Q: What does r2SCAN meta-GGA give for UCo5 in R-3m (without spin polarization)?
A: The bulk modulus K is 229 GPa.

Task: estimate the r2SCAN meta-GGA result for SrIr2B2 in Fddd.
Answer: E_f -0.73 eV atom⁻¹

When SbAsS3 (amorphous) is measured, the optical gap is 1.93 eV (film, 298 K, indirect allowed Tauc fit, as-prepared, optical transmission).
Q: What does DD-RSH-CAM with spin-orbit coupling give for SbAsS3 in Pnma?
A: The theoretical bandgap energy is 1.91 eV.

Q: What does RPBE give for the Hf3Co (010) surface in Cmcm?
A: The RPBE-calculated hydrogen adsorption energy ΔE_H* is -1.01 eV, the RPBE-calculated sulfur adsorption energy ΔE_S* is -3.35 eV and the DFT-RPBE ΔΔE_ads(H − S) is 2.34 eV.